Simulation summary

monoclinic ordered CdSe0.75Te0.25 [Cm] (+2.25% shear, axes [010] and [100]) was studied in GGA-PBEsol (remark: doubtful: the gap is so narrow that the bands may be inverted), where its hole mass (harmonic mean over directions) equals 0.103 m_e.

hexagonal SnO2 (stannic oxide) [P6_222] was studied in GGA-PBEsol (remark: doubtful), where its hole mass (harmonic mean over directions) equals 6.633 m_e.

monoclinic ordered GeS0.5Se0.5 [P2_1/m] was studied in LDA, where its hole mass (harmonic mean over directions) equals 0.413 m_e.

Within GFN1-xTB (tight binding), trigonal ordered W0.75Mo0.25SSe [P3m1] (biaxially strained by -3% in the (0001) plane, cell otherwise fixed) (remark: doubtful) is found to have a hole mass (harmonic mean over directions) of 1.263 m_e.

NaCl-type rubidium bromide was studied in PBE+D3(BJ)+SOC, where its hole mass (harmonic mean over directions) equals 1.457 m_e.

Within GGA-PBEsol, trigonal InAl2Sb3 [P3m1] (under an applied pressure of 3 GPa) is found to have a hole mass (harmonic mean over directions) of 0.146 m_e.

Within GGA-PBE, orthorhombic ordered Na0.5Li0.5BH4 [Amm2] is found to have a hole mass (harmonic mean over directions) of 1.387 m_e.

Within PBE+D3(BJ), Sn2SSe3 [P2/m] is found to have a hole mass (harmonic mean over directions) of 0.671 m_e.

rhombohedral YSc2In2N5 [R3m] (under biaxial strain of +3% in the (0001) plane) was studied in mBJ, where its hole mass (harmonic mean over directions) equals 0.780 m_e.

monoclinic ZnSn2GeO4 [Cm] was studied in GGA-PBEsol (remark: doubtful), where its hole mass (harmonic mean over directions) equals 1.377 m_e.

Within PBE+D3, tetragonal ordered BiOBr0.5I0.5 [P4mm] (remark: doubtful) is found to have a hole mass (harmonic mean over directions) of 0.700 m_e.

Within GGA-PBEsol, Bi4NO4Br [C2/m] is found to have a hole mass (harmonic mean over directions) of 0.980 m_e.

monoclinic SnWO5 [Pm] (under biaxial strain of +2.25% in the (010) plane) was studied in r²SCAN, where its hole mass (harmonic mean over directions) equals 1.987 m_e and its mean in-plane stress, positive in tension equals 6.126 GPa.

Within r²SCAN+D3(BJ), monoclinic SnBr4 (tin tetrabromide) [P2_1/c] (+0.75% shear, axes [010] and [001]) (remark: doubtful) is found to have a hole mass (harmonic mean over directions) of 1.431 m_e.

Within GGA-PBE, rhombohedral ordered LiTa0.5Nb0.5O3 [R-3] (+2.4% uniaxial deformation along [1-100]) (remark: doubtful) is found to have a hole mass (harmonic mean over directions) of 1.924 m_e.

Within r²SCAN, orthorhombic BaPbPI [Pmm2] (remark: doubtful: the gap is so narrow that the bands may be inverted) is found to have a hole mass (harmonic mean over directions) of 1.118 m_e.

Within GGA-PBEsol, BaSrZr2O6 [I-42m] (remark: doubtful) is found to have a hole mass (harmonic mean over directions) of 2.923 m_e.

Within GGA-PBEsol, cubic Sr2TiSnO6 [Fm-3m] (remark: doubtful) is found to have a hole mass (harmonic mean over directions) of 1.076 m_e.

Within r²SCAN+D3(BJ), orthorhombic Ga2AlBN4 [Pmm2] is found to have a hole mass (harmonic mean over directions) of 1.490 m_e.

Sn3SiO8 [Cmmm] (+3% biaxial strain in the (100) plane) was studied in PBE+D3(BJ) (remark: doubtful: the gap is so narrow that the bands may be inverted), where its hole mass (harmonic mean over directions) equals 1.864 m_e.

tetragonal RbK2Mn2F7 [I4/mmm] (under biaxial strain of +1% in the (001) plane) was studied in GGA-PBE (remark: not the ground state; doubtful), where its hole mass (harmonic mean over directions) equals 1.284 m_e.

Within GGA-PBE, PdP2 [C2/c] (+1.5% biaxial strain in the (001) plane) is found to have a hole mass (harmonic mean over directions) of 0.783 m_e, an energy relative to the unstrained cell of 4.597 meV/atom and a mean in-plane stress, positive in tension of 2.841 GPa.

rocksalt potassium fluoride (under an applied pressure of 10 GPa) was studied in GGA-PBEsol (remark: doubtful), where its hole mass (harmonic mean over directions) equals 2.436 m_e.

Within r²SCAN, orthorhombic ordered Ba0.5Ca0.5TiO3 [Amm2] (under biaxial strain of -0.5% in the (001) plane) is found to have a hole mass (harmonic mean over directions) of 1.289 m_e, an energy relative to the unstrained cell of 0.851 meV/atom and a mean in-plane stress, positive in tension of -1.879 GPa.